{"compound": "NiAs2O6", "space_group": "P-31m", "method": "r2SCAN meta-GGA", "calculated electronic band gap [eV]": 2.94}
{"compound": "BaNbBi", "space_group": "I4/mmm, no. 139", "method": "r²SCAN+rVV10", "magnetic moment [Bohr magnetons per atom]": 0.00}
{"compound": "Li8Zn4Al2VSbS16", "space_group": "P2, no. 3", "method": "r²SCAN+rVV10", "volume per atom [Å3/atom]": 20.1}
{"compound": "CeThO4", "space_group": "R-3m, no. 166", "system": "(01-12) slab", "method": "r2SCAN meta-GGA", "γ_surf [J m-2]": 0.90}
{"compound": "ReSb5O12(SO4)4", "space_group": "R3, no. 146", "method": "r²SCAN+rVV10", "E_form [eV per atom]": -1.39}
{"compound": "Zr7Ni4As8", "space_group": "Pm, no. 6", "method": "r²SCAN-L", "magnetization [T]": 0.00, "Fermi-level spin polarization magnitude [%]": 0.00}
{"compound": "In4Se5S", "space_group": "C2/m, no. 12", "method": "r²SCAN+rVV10", "volume per atom [Å3/atom]": 25.1}
{"compound": "Cs2Be17NiHf18SnTe17", "space_group": "C2, no. 5", "method": "r²SCAN+rVV10", "E_form [eV per atom]": -0.64}